DFT results

tetragonal Au$_{4}$In$_{5}$Sn$_{3}$ in I$\bar{4}$2m, no. 121
functional: LDA
remark: doubtful: it includes the strain energy of another functional's geometry
formation energy from the elements: -0.2 eV/atom

monoclinic La$_{3}$Sc$_{3}$As$_{2}$S in Cm, no. 8
functional: optB88-vdW
formation energy from the elements: -1.2 eV/atom